DD-r2SCAN predicts that substitutional Ti on the Hf site adjacent to substitutional Lu on the Hf site in m-HfO₂ (ground-state configuration in each charge state) (remark: not checked against measurements) has a transition level above valence band (0/-1) of 1.00 eV, a pressure coefficient of the transition level's height above the valence band (0/-1) of 10 meV/GPa and a pressure coefficient of the transition level's depth below the conduction band (0/-1) of -2 meV/GPa. r2SCAN+rVV10 gives substitutional Sc on the Ge site in orthorhombic GeSe a distance from the Sc atom to its nearest neighbour, Se (charge +1) of 2.69 Å, a displacement of the Sc atom from the lattice site (charge +1) of 0.46 Å, a distance from the Sc atom to its nearest neighbour, Se (charge -1) of 2.64 Å and a displacement of the Sc atom from the lattice site (charge -1) of 0.47 Å. HSE06 hybrid DFT gives substitutional Cu on the Ta site in ferroelectric LiTaO₃ a distance from the Cu atom to its nearest neighbour, O (charge +4) of 1.78 Å, a displacement of the Cu atom from the lattice site (charge +4) of 0.88 Å, a distance from the Cu atom to its nearest neighbour, O (charge +3) of 1.79 Å, a displacement of the Cu atom from the lattice site (charge +3) of 0.75 Å, a distance from the Cu atom to its nearest neighbour, O (charge +2) of 1.84 Å and a displacement of the Cu atom from the lattice site (charge +2) of 0.56 Å. DD-RSH-CAM predicts that substitutional Pt on the Al site in zinc-blende AlSb has a highest stable charge of 1 e. r2SCAN meta-GGA gives Ti diffusion by exchange with a vacancy in NbC (Fm3̄m) (occupying the Nb lattice site, associated with a missing Nb atom) (remark: not checked against measurements) a solute-vacancy binding energy (positive if they attract) of -0.06 eV. r2SCAN meta-GGA predicts that an O atom (bonded to 2 Ga and 1 Zn; 3.05 Å from the defect) at an O vacancy (charge 0; the missing O was bonded to 2 Ga and 1 Zn; nearest metals Ga at 1.5 Å, Ga at 1.6 Å, Zn at 1.6 Å, Zn at 3.7 Å and Ga at 3.8 Å) in amorphous ternary oxide containing gallium and zinc in a mole ratio of 2 to 1 (remark: such values missed their lab check; a learned potential made the glass) has a quadrupole coupling C_Q of ¹⁷O of -4.27 MHz and a field-gradient asymmetry η of 0.86. DFT (PBEsol) predicts that an osmium adatom on ruthenium (0001) (remark: the same calculation in r2SCAN+rVV10 missed its lab check on barriers) has a hopping diffusion barrier in the easiest direction of 0.687 eV. PBEsol ΔSCF on HSE06 geometries predicts that a Si atom (bonded to 3 O at 1.61 to 1.63 Å and 1 Si at 2.36 Å; 1.2 Å from the defect's centre; 4.2 Å into the amorphous SiO2 from the interface at the C face (000-1) of 4H-SiC) at an O vacancy (charge 0; 3.4 Å into the amorphous SiO2 from the interface at the C face (000-1) of 4H-SiC) in a stack of nitrogen-containing SiO₂ on the ±(0001) surfaces of 4H-SiC (remark: atoms' shifts narrowly missed their lab check; one small model of the interface; the frozen core made Si's shifts 12% too large in test molecules) has a core-level Si 2p binding-energy shift (relative to the same atom without the defect) of -0.45 eV, an initial-state part of the Si 2p shift (relative to the same atom without the defect) of -0.05 eV and a final-state (screening) part of the Si 2p shift (relative to the same atom without the defect) of -0.40 eV.